At the SevenNet-0 (machine-learned potential) level, Mo4Ni [Fmmm] shows a min. optical phonon freq. at Γ (imag. as negative) of 47.82 cm⁻¹.
According to PET-OMat-S (machine-learned potential), Mn2Co3Pt2Ni [I-4m2] has a min. optical phonon freq. at Γ (imag. as negative) of 125.9 cm⁻¹.
At the PET-OMat-S (machine-learned potential) level, Al6Ba5 [#187] shows a min. optical phonon freq. at Γ (imag. as negative) of 41.94 cm⁻¹.
At the rVV10 level, C26H12Se8 [#2] shows a min. optical phonon freq. at Γ (imag. as negative) of 24.87 cm⁻¹.
According to DFT-LDA, PdRuSi2 [P4mm] has a min. optical phonon freq. at Γ (imag. as negative) of 138.3 cm⁻¹.
At the MACE-MPA-0 (machine-learned potential) level, Ni4CoMn [#47] shows a min. optical phonon freq. at Γ (imag. as negative) of 99.19 cm⁻¹.
At the r²SCAN level, NiY5S4 [#87] shows a min. optical phonon freq. at Γ (imag. as negative) of 97.05 cm⁻¹.
At the MACE-MPA-0 (machine-learned potential) level, HgZn3Se2Te2 [R3m] shows a min. optical phonon freq. at Γ (imag. as negative) of 25.10 cm⁻¹.
According to PET-OMat-S (machine-learned potential), Ni4Zr3Ge2Si2 [#71] has a min. optical phonon freq. at Γ (imag. as negative) of 96.47 cm⁻¹.
According to LDA+U, NiRbO6I [#149] has a min. optical phonon freq. at Γ (imag. as negative) of 81.88 cm⁻¹.
According to r²SCAN+rVV10, Hf4SnS8Te2 [P3m1] has a min. optical phonon freq. at Γ (imag. as negative) of 11.08 cm⁻¹.
At the SevenNet-0 (machine-learned potential) level, HfFe2Ge [Fm-3m] shows a min. optical phonon freq. at Γ (imag. as negative) of 133.4 cm⁻¹.